First-principles data

PET-OMat-S (machine-learned potential) gives Mg4Sb2N in I4/mmm an isotropic shear modulus μ (Hill approximation) of 30.59 GPa, a Hill-averaged Young's modulus of 79.28 GPa, a C11 of 95.94 GPa, a C12 of 46.22 GPa, a C13 of 46.52 GPa and a C33 of 114.0 GPa.
MACE-MPA-0 (machine-learned potential) gives Bi2Pb2O7 in Fd-3m an isotropic shear modulus μ (Hill approximation) of 55.86 GPa, a Hill-averaged Young's modulus of 146.2 GPa, a C11 of 210.6 GPa, a C12 of 85.46 GPa, a C44 of 51.78 GPa and an isotropic Poisson ratio (VRH) of 0.308.
GGA-PBEsol predicts that Rb2LiGaF6 in Fm-3m (on the lattice of K2LiGaF6) has an isotropic shear modulus μ (Hill approximation) of 32.11 GPa, a Hill-averaged Young's modulus of 83.68 GPa, a C11 of 95.27 GPa, a C12 of 58.48 GPa and a C44 of 46.63 GPa.
GFN1-xTB (tight binding) predicts that Ag9Cu in Pmmm has an isotropic shear modulus μ (Hill approximation) of 19.00 GPa, a Hill-averaged Young's modulus of 53.90 GPa, an isotropic Poisson ratio (VRH) of 0.418, a longitudinal wave velocity of the polycrystalline aggregate of 3.812 km/s, a polycrystalline shear wave velocity of 1.430 km/s and a Θ_D (elastic) of 182.7 K.
SevenNet-0 (machine-learned potential) gives W5Rh in P4/mmm (on the lattice of Cr5Rh) an isotropic shear modulus μ (Hill approximation) of 88.50 GPa, a Hill-averaged Young's modulus of 255.5 GPa, a C11 of 748.4 GPa, a C12 of 712.0 GPa, a C13 of 724.9 GPa and a C33 of 1168 GPa.
MACE-MPA-0 (machine-learned potential) predicts that Pt3Si4 in C2/m has an isotropic shear modulus μ (Hill approximation) of 36.68 GPa, a Hill-averaged Young's modulus of 102.7 GPa, a C11 of 191.4 GPa, a C12 of 154.4 GPa, a C13 of 123.4 GPa and a C33 of 390.0 GPa.
EAM (force field) predicts that TaPt7 in I4/mmm has an isotropic shear modulus μ (Hill approximation) of 43.10 GPa, a Hill-averaged Young's modulus of 121.9 GPa, a C11 of 261.4 GPa, a C12 of 219.0 GPa, a C13 of 225.2 GPa and a C33 of 282.1 GPa.
EAM (force field) gives Pd3Al in I4/mmm (remark: doubtful: it relaxed to a cell whose proportions differ from the given one's by over 8%) an isotropic shear modulus μ (Hill approximation) of 41.58 GPa, a Hill-averaged Young's modulus of 114.1 GPa, a C11 of 184.8 GPa, a C12 of 134.1 GPa, a C13 of 129.9 GPa and a C33 of 177.1 GPa.
GGA-PBEsol predicts that BaFePdP2 in F222 (same cell size and shape as BaFeNiP2) (remark: doubtful: the cells may be in different spin or electronic states, so their differences needn't come from the stated change) has an isotropic shear modulus μ (Hill approximation) of 60.04 GPa and a Hill-averaged Young's modulus of 153.7 GPa.
DFT-LDA predicts that antifluorite Li2Se in Fm-3m has an isotropic shear modulus μ (Hill approximation) of 28.54 GPa, a Hill-averaged Young's modulus of 68.37 GPa, a C11 of 74.87 GPa, a C12 of 19.16 GPa and a C44 of 29.00 GPa.
SevenNet-l3i5 (machine-learned potential) gives RbMg4Bi3 in P4/mmm an isotropic shear modulus μ (Hill approximation) of 5.41 GPa, a Hill-averaged Young's modulus of 14.70 GPa, a C11 of 28.80 GPa, a C12 of 9.82 GPa, a C13 of 13.51 GPa and a C33 of 26.44 GPa.
GGA-PBEsol gives Ba2BiAsO6 in Fm-3m an isotropic shear modulus μ (Hill approximation) of 67.06 GPa, a Hill-averaged Young's modulus of 173.4 GPa, an isotropic Poisson ratio (VRH) of 0.293, a longitudinal wave velocity of the polycrystalline aggregate of 5.504 km/s, a polycrystalline shear wave velocity of 2.977 km/s and a Θ_D (elastic) of 406.9 K.
MACE-MPA-0 (machine-learned potential) predicts that Ni7Ge in Pmm2 has an isotropic shear modulus μ (Hill approximation) of 66.40 GPa, a Hill-averaged Young's modulus of 178.1 GPa, an isotropic Poisson ratio (VRH) of 0.341, a longitudinal wave velocity of the polycrystalline aggregate of 5.528 km/s, a polycrystalline shear wave velocity of 2.713 km/s and a Θ_D (elastic) of 406.3 K.
MACE-MPA-0 (machine-learned potential) gives ordered Ta0.5Nb0.5Co3 in Pmm2 an isotropic shear modulus μ (Hill approximation) of 79.77 GPa, a Hill-averaged Young's modulus of 213.5 GPa, an isotropic Poisson ratio (VRH) of 0.338, a longitudinal wave velocity of the polycrystalline aggregate of 5.546 km/s, a polycrystalline shear wave velocity of 2.741 km/s and a Θ_D (elastic) of 397.2 K.
SevenNet-0 (machine-learned potential) predicts that Cr3WTi2C6 in C2/m has an isotropic shear modulus μ (Hill approximation) of 52.89 GPa, a Hill-averaged Young's modulus of 147.8 GPa, an isotropic Poisson ratio (VRH) of 0.398, a longitudinal wave velocity of the polycrystalline aggregate of 6.446 km/s, a polycrystalline shear wave velocity of 2.659 km/s and a Θ_D (elastic) of 424.6 K.
GGA-PBEsol gives Ag3TeO3F3 in R3 an isotropic shear modulus μ (Hill approximation) of 7.61 GPa, a Hill-averaged Young's modulus of 21.67 GPa, a C11 of 99.83 GPa, a C12 of 88.61 GPa, a C13 of 39.78 GPa and a C33 of 33.04 GPa.